Compound & Space group & Case & Theory & Remark & Result \\
\hline
trigonal Bi2 Ca3 & P-3m1 & - & PBEsol+D3(BJ) & - & frequency of the highest optical mode at Γ in the computed cell 184.2 cm-1 \\
tetragonal Be1 Pb3 S4 & I-42m & - & GGA-PBEsol & - & calculated energy gap 0.20 eV \\
trigonal Ti5 W4 & P-3m1 & cell parameters taken from V$_5$W$_4$ & r²SCAN+SOC & - & mean density of states in a window of roughly ±0.2 eV centred on E$_F$ 1.299 states/eV per atom \\
tetragonal Cu2 Ga1 Sc1 & P4/mmm & - & GGA-PBEsol & - & compression modulus 106 GPa \\
orthorhombic Bi1 Ga1 In4 P4 & Imm2 & - & r²SCAN+SOC & - & formation energy -0.26 eV/atom \\
Al3PAs2 & Imm2 & - & GGA-PBEsol & - & formation energy -0.48 eV/atom \\
monoclinic Ga1 In1 Se2 Te2 Zn1 & C2 & - & GGA-PBEsol & - & longitudinal wave velocity of the polycrystalline aggregate 3.267 km s⁻¹; polycrystalline transverse sound velocity 1.831 km s⁻¹; Debye temperature Θ$_D$ from the average sound velocity 199.5 K \\
Co2NbSi2 & I4/mmm & +0.8% biaxial strain in the (100) plane & SCAN & - & mean density of states in a window of roughly ±0.2 eV centred on E$_F$ 0.438 states/eV per atom \\
tetragonal Al1 B1 N2 & P-4m2 & at 7.5 GPa & LAK & - & average volume per atom 7.9 Å^3/atom \\
ScFeO3 & Amm2 & - & optB88-vdW & not the ground state & net magnetic moment μ 0.82 Bohr magnetons per atom \\
Al4N3P & I-42m & - & HLE17 & - & hole effective mass (harmonic mean over directions) 0.909 m₀ \\
HgZn2TeSe2 & Imm2 & - & HISS & - & frequency of the highest optical mode at Γ in the computed cell 209.9 cm-1 \\
tetragonal Be1 Te2 Zn1 & P-4m2 & - & r2SCAN meta-GGA & - & Tr(κ$_L$)/3 at 300 K 21.26 W m-1 K-1; κ$_L$ perpendicular to c at 300 K 22.40 W m-1 K-1; c-axis lattice thermal conductivity at 300 K 19.00 W m-1 K-1; isotopically pure lattice thermal conductivity κ$_{pure}$ at 300 K, averaged over x, y and z 23.39 W m-1 K-1 \\
cubic Ag3 Pt1 & Pm-3m & (111) plane strained biaxially by +1% & EAM (force field) & without LO-TO splitting & maximum zone-center phonon frequency (no LO-TO splitting) 190 cm-1 \\
CuAuIn & Imma & - & HSE06 hybrid DFT & - & formation energy -0.09 eV/atom \\
V5Pd & Cmmm & -2.25% uniaxial strain along [001], other dimensions held & GGA-PBEsol & without LO-TO splitting & maximum zone-center phonon frequency (no LO-TO splitting) 301 cm-1 \\
rhombohedral Cu1 La1 O3 & R-3c & - & MS-PBEl & doubtful: it includes the strain energy of another functional's geometry & formation energy -1.98 eV/atom \\
monoclinic Cd1 Mg2 S3 & Cc & - & GGA-PBEsol & - & frequency of the highest optical mode at Γ in the computed cell 345.5 cm-1 \\
trigonal C1 Ga1 Ta1 Ti1 & P-3m1 & +3% (0001) biaxial strain, out-of-plane dimension fixed & r2SCAN meta-GGA & without LO-TO splitting & maximum zone-center phonon frequency (no LO-TO splitting) 637 cm-1 \\
rhombohedral Ir1 Ta2 Ti3 & R-3m & - & DFT-LDA & doubtful: it includes the strain energy of another functional's geometry & formation energy -0.33 eV/atom \\
tetragonal Au1 F1 Ra1 Se1 & P4/nmm & -1.5% (110) biaxial strain, out-of-plane dimension fixed & GGA-PBEsol & - & softest optical mode frequency at q = 0 (negative if unstable) -49.90 cm-1 \\
orthorhombic Be3 Cd1 Te4 & Pmm2 & - & GGA-PBEsol & - & Hill-averaged shear modulus G$_H$ 30.20 GPa; VRH-averaged elastic modulus E 76.43 GPa; Poisson's ratio (Hill) 0.266; longitudinal wave velocity of the polycrystalline aggregate 4.158 km s⁻¹; polycrystalline transverse sound velocity 2.350 km s⁻¹ \\
cubic Bi1 Cu4 Pd1 & F-43m & - & r2SCAN meta-GGA & - & calculated energy gap 0.00 eV \\
tetragonal Ge1 Si7 & P-4m2 & - & PET-OMat-S (machine-learned potential) & - & Tr(κ$_L$)/3 at 300 K 59.54 W m-1 K-1; κ$_L$ perpendicular to c at 300 K 68.84 W m-1 K-1; c-axis lattice thermal conductivity at 300 K 40.96 W m-1 K-1; isotopically pure lattice thermal conductivity κ$_{pure}$ at 300 K, averaged over x, y and z 65.39 W m-1 K-1 \\